{"formula": "4H-silicon carbide", "case": "nearest-neighbor Cl_{C}–Be_{Si} pair, 4H polytype, charge 0, spin 1/2, on the hexagonal site of C and the quasi-cubic site of Si, about C1 symmetry, nucleus: Cl with 3 Si at 2.21 to 2.50 Å and 1 Be at 2.23 Å, part of the defect, 2.5 Å from the atom with the most spin", "xc": "r2SCAN on HSE06 geometries", "remark": "the isotropic part lacks core polarization; in a test radical the isotropic part was over 25% off the all-electron value", "isotropic part of the ³⁵Cl hyperfine interaction [MHz]": 47.8, "axial part b of the chlorine-35 hyperfine interaction (where A∥ = a + 2b) [MHz]": 2.02}